Calculated properties

r²SCAN run on lanthanum yttrium oxide (LaYO3) (#73) finished: dominant Raman mode frequency = 334 cm⁻¹, area % of the strongest Raman peak = 21, absolute Raman scattering efficiency of the strongest line = 77 ×10⁻⁹ per cm per sr, Raman efficiency (total) = 360 ×10⁻⁹ per cm per sr, average electronic contribution to the dielectric constant = 3.90
r²SCAN run on strontium hexahydroxozincate (Sr2Zn(OH)6) (#14) finished: dominant Raman mode frequency = 3584 cm⁻¹, area % of the strongest Raman peak = 26, absolute Raman scattering efficiency of the strongest line = 95 ×10⁻⁹ per cm per sr, Raman efficiency (total) = 360 ×10⁻⁹ per cm per sr, average electronic contribution to the dielectric constant = 2.96